DFT results

compound & symmetry & system & theory & electron work function [eV] \\
\hline
ThHg6 & P4/mmm & (112) surface & r2SCAN & 3.87 \\
Ti3Bi & Cmcm & (010) surface & r2SCAN & 3.93 \\
Sc3Fe7B2 & R-3m & (10-14) surface & r2SCAN & 3.63 \\
LiRuIn2 & Fm-3m & (211) surface & PBEsol & 4.05 \\
cubic Laves phase Al$_2$Y (110) & - & - & r2SCAN & 3.94 \\
MnFe4Ga & P-1 & (01-2) surface & r2SCAN & 3.96 \\
Sn$_5$SbTe$_4$ (0001) & R-3m, no. 166 & - & r2SCAN+rVV10 & 4.40 \\
Hf3P & P42/n & (211) surface & r2SCAN & 3.93 \\
niobium telluride Nb$_3$Te$_2$ & I4/mmm, no. 139 & (001) facet & r2SCAN+D4 & 3.86 \\
intermetallic Sc$_6$Fe$_2$Cd (101) & Immm, no. 71 & - & r2SCAN & 3.58 \\
half-Heusler NiTiSb (100) & - & - & r2SCAN & 4.01 \\
Ge$_2$Te$_3$ (01-11) & P-3m1, no. 164 & - & r2SCAN+rVV10 & 5.27 \\
Ca2Au7Al3 & P2/m & (001) surface & r2SCAN & 4.51 \\
Sr3Hg2 & P4/mbm & (201) surface & r2SCAN & 2.74 \\
intermetallic Tc$_8$Co (301) & I4/mmm, no. 139 & - & r2SCAN & 4.87 \\
intermetallic Ca$_3$Pd$_2$Zn$_9$ (031) & Immm, no. 71 & - & r2SCAN & 3.34 \\
Sc$_6$CN$_2$ (20-1) & C2/m, no. 12 & - & r2SCAN & 4.41 \\
AuCu3-type Sn$_3$U (111) & - & - & r2SCAN & 3.92 \\
hafnium carbide Hf$_6$C & R-3, no. 148 & (2-1-13) facet & r2SCAN & 3.91 \\
intermetallic CoNi$_4$Be (102) & P4/mmm, no. 123 & - & r2SCAN & 4.75 \\
intermetallic SrPd$_6$Sn$_4$ (11-20) & P-6m2, no. 187 & - & PBEsol & 4.06 \\
Ta2Cr2C3 & C2/m & (201) surface, no spin & PBEsol & 4.07 \\
intermetallic Ta$_3$Ru$_4$Cu (011) & Pmmm, no. 47 & - & r2SCAN & 4.00 \\
zirconium copper silicide Zr$_2$CuSi$_4$ & Cmcm, no. 63 & (061) facet & r2SCAN+rVV10 & 4.61 \\
rhodium tin boride Rh$_6$Sn$_4$B & P6$_3$/mmc, no. 194 & (0001) facet & r2SCAN & 4.65 \\
NdNiO2 & P4/mmm & (201) surface & r2SCAN & 2.19 \\
intermetallic Ni$_2$In$_3$ (0001) & P-3m1, no. 164 & non-spin-polarized & r2SCAN & 4.28 \\
intermetallic MgTiIn$_2$ (111) & P4/mmm, no. 123 & - & r2SCAN+rVV10 & 4.24 \\
mercury tungsten nitride HgWN$_2$ & P6$_3$/mmc, no. 194 & (0001) facet & r2SCAN & 4.84 \\
V5Si3N & P63/mcm & (11-22) surface & r2SCAN & 4.38 \\
Li4SrPt & Pmma & (101) surface & r2SCAN & 2.68 \\
indium zirconium sulfide InZr$_4$S$_8$ & R-3m, no. 166 & (0001) facet & r2SCAN & 4.30 \\